compound; space group; method; result; expt.
Ti₆Fe₅Ru; Immm, no. 71; r2SCAN meta-GGA; total magnetic moment per atom 0.00 μB per atom; -
NbCoRh; Cmcm; r2SCAN meta-GGA; ΔEf -0.24 eV per atom; -
Mg₃CrRh₄; P4/mmm, no. 123; r2SCAN meta-GGA; "shear elastic modulus 72.1 GPa; elastic modulus 185 GPa; ν 0.28; calculated density 7.72 g/cm^3; bulk modulus −V(∂P/∂V) 141 GPa; universal elastic anisotropy index 0.43"; -
LiNpF6; Fm-3m; r2SCAN meta-GGA; magnetic moment at the Np site 1.77 Bohr magnetons; -
CaMnO₂; P4/mmm, no. 123; r2SCAN+U; ΔEf -2.59 eV per atom; -
CsAg₂CrCl₈; P-1, no. 2; r2SCAN+U+rVV10; me* 15.00 m_e; -
Tutton salt K₂Mg(SeO₄)₂·6H₂O; -; r2SCAN shifted to the HSE06 gap; "n(0) 1.53; high-frequency dielectric constant 2.35; n(589 nm) 1.54; Δn(λ → ∞) 0.010; optical birefringence at 589 nm 0.010; Abbe number 63"; size of the birefringence = 0.017 (monoclinic Tutton's salt, single crystal, at 589 nm)
Tl3ScSb2Se6; C2/m; r2SCAN+rVV10; "mean Bader basin volume V_Bader of Tl 29.9 Å^3; mean Bader basin volume V_Bader of Sc 11.2 Å^3; mean Bader basin volume V_Bader of Sb 21.9 Å^3; mean Bader basin volume V_Bader of Se 30.7 Å^3"; -
Ca₂Cu₂Zn₃; C2/m, no. 12; r2SCAN meta-GGA; "ε″ (interband, 0.5 eV) 80; ε″ (interband, 0.75 eV) 52; ε″ (interband, 1 eV) 34; ε″ (interband, 1.25 eV) 20; ε″ (interband, 1.5 eV) 13; ε″ (interband, 2 eV) 8.0"; -
In₂SnBi₃; P2₁/m, no. 11; r2SCAN+rVV10; resistivity × MFP, worst axis 16.9 ×10⁻¹⁶ Ω m²; -
VWRh₆; P4/mmm, no. 123; r2SCAN meta-GGA; "Drude plasma frequency 5.37 eV; Fermi-surface rms average of vF 5.34 ×10⁵ m/s; ρλ 9.69 ×10⁻¹⁶ Ω m²; lowest plasma frequency ωp 5.14 eV; maximum plasma energy ħω_p 5.49 eV; ρλ product along the best axis 9.33 ×10⁻¹⁶ Ω m²"; -
Ti₆PdPt; Pm-3, no. 200; r2SCAN meta-GGA; cell volume per atom 16.0 Å3/atom; -